With r2SCAN+SOC, we obtain for a substitutional bismuth impurity at the niobium site in hexagonal Nb₃Te₄ (niobium telluride) (P6₃/m) (1/12 substitution) a DOS within ~0.4 eV of E_F of 0.423 states/eV per atom. With hybrid DFT (HSE06), we obtain for the (101̄0) surface of trigonal AgCuAl₃ intermetallic (P3̄m1) (11.0 Å slab) an E_vac − E_F of 4.50 eV. Calculations on trigonal Zn₄Ge₄Te₃Se (P3m1) with DFT (LDA) yield a volume of 20.8 Å³ per atom. With DFT (r2SCAN), we obtain for a substitutional scandium impurity at the titanium site in trigonal Hf₂TiSiC₄ (P3m1) (1/4 substitution) a unit-cell parameter a of 3.412 Å, a lattice parameter c of 11.11 Å, an avg. dopant–NN distance (4 neighbors) of 2.182 Å and a ΔV_atom/V_atom of 1.366 %. Calculations on a substitutional magnesium impurity at the indium site in tetragonal ScZr₉In₂ intermetallic (P4/mmm) (1/8 substitution) with DFT (r2SCAN) yield a ΔE_sub of 1.27 eV. With DFT (LDA), we obtain for monoclinic MoW₂Mn₆Si₃ (molybdenum tungsten manganese silicide) (C2/m) a DOS within ~0.4 eV of E_F of 0.563 states/eV per atom. Calculations on hexagonal CrIr₃ intermetallic (P6₃/mmc) with DFT (r2SCAN) yield a unit-cell parameter a of 5.411 Å and a lattice parameter c of 4.314 Å. With DFT (LDA), we obtain for a substitutional vanadium impurity at the copper site in delafossite LaCuO₂ (R3̄m) (1/8 substitution) (remark: doubtful: it includes the strain energy of another functional's geometry) a ΔE_sub of 0.42 eV.